Calculated properties

La₄Co₃Ni (Pmm2) by r2SCAN meta-GGA => magnetic moment 0.00 μB/atom
Cs₂PuO₄ (I4/mmm) by r²SCAN+U => magnetic moment 0.00 μB/atom
Ba₁₂Pd₆Au (Im3̄) by r2SCAN meta-GGA => magnetic moment 0.14 μB/atom
Hf3Ru4Sb (R-3m) by r2SCAN meta-GGA => magnetic moment 0.12 μB/atom
Ti3VIr6 (P21/m) by r2SCAN meta-GGA => magnetic moment 0.00 μB/atom
Pu₂TeF₄ (R3̄m) by r2SCAN meta-GGA => magnetic moment 1.43 μB/atom
PbCd₂NpO₆ (R3) by r2SCAN meta-GGA => magnetic moment 0.00 μB/atom
Li₂Fe(HPO₄)(PO₄) (P2₁) by r²SCAN+U => magnetic moment 0.00 μB/atom
K₄LiCe₃S₈ (R3̄m) by r²SCAN+rVV10 => magnetic moment 0.06 μB/atom
KEuPSe4 (Pnma) by r²SCAN+rVV10 => magnetic moment 1.00 μB/atom
K₃CuCd₂F₉ (C2/m) by r2SCAN meta-GGA => magnetic moment 0.00 μB/atom
K₂PuCl₆ (P1̄) by r²SCAN+rVV10 => magnetic moment 0.44 μB/atom
Ti2PtZn (I4/mmm) by r2SCAN meta-GGA => magnetic moment 0.00 μB/atom
Ti₆AuGa₅ (Immm) by r2SCAN meta-GGA => magnetic moment 0.00 μB/atom
copper oxychloride (P2₁/m) by r²SCAN+U+rVV10 => magnetic moment 0.00 μB/atom
La7S (Cmcm) by r2SCAN meta-GGA => magnetic moment 0.01 μB/atom